Calculated properties

LDA predicts that CsI in Fm-3m has a reciprocal of the direction-averaged inverse hole effective mass of 0.959 m_0, a VRH shear modulus G of 5.16 GPa, a Young's modulus E in the Hill approximation of 13.74 GPa, an elastic tensor component C11 of 34.70 GPa and an elastic tensor component C12 of 2.85 GPa. In experiments on CsI (Pm-3m), the shear modulus is 7.2 GPa. In experiments on CsI (cubic, Pm-3m), the Young's modulus is 18 GPa (293 K, polycrystal average from single-crystal data).

HSE06@PBE predicts that zinc-blende cadmium(II) telluride in F-43m has a calculated lowest direct bandgap of 1.429 eV. Experimentally, it has a band gap of 1.45 eV (cubic).

PBEsol predicts that ZrSiO in P4/nmm (remark: without LO-TO splitting) has a top zone-centre optical mode of 514 1/cm.

PBEsol predicts that zinc-blende beryllium monosulfide (at 9 GPa) has an elastic tensor component C44 of 92.81 GPa, a Poisson's ratio from the Hill-averaged bulk and shear moduli of 0.267, a vL (polycrystal) of 9.310 km s⁻¹, a S-wave velocity of the polycrystalline material of 5.251 km s⁻¹ and a Debye temperature from elastic constants of 738.4 K.

PET-OMAD-S (machine-learned potential) predicts that NaCl-type calcium monoselenide (at 2 GPa) has a vL (polycrystal) of 5.105 km s⁻¹, a S-wave velocity of the polycrystalline material of 2.953 km s⁻¹ and a Debye temperature from elastic constants of 336.9 K.

LDA gives cubic GaAu2Hf in Fm-3m (remark: without LO-TO splitting) a top zone-centre optical mode of 122 1/cm.

PBEsol gives trigonal dititanium carbide in R-3m a crystal density of 4.645 g/cc, an average nearest-neighbor distance of 2.095 Å, an a of 3.053 Å, a lattice parameter c of 14.31 Å and an average Ti-site bond length (3 nearest neighbors) of 2.095 Å.

PET-OMAD-S (machine-learned potential) gives orthorhombic HfTiSiGe in Cmm2 an atomic volume of 16.4 Å3/atom.